With HSE06-D3(BJ)//r²SCAN+rVV10, we obtain for the etch step (*O)3SiCl + HF(g) + HF(g) → (*O)2SiClF + *OH + HF(g) (HF breaking the Si-O back bond, with a second HF as the proton's relay) on Cl-terminated α-cristobalite SiO2(101) (4.9 Cl nm⁻²) (1.63 nm² surface cell) (remark: r2SCAN+rVV10 missed its lab check on barriers) an activation barrier (from the adsorbed state) of 1.02 eV, a transition-state energy (relative to the separated reactants) of 0.50 eV and a reverse barrier (from an intermediate) of 0.13 eV.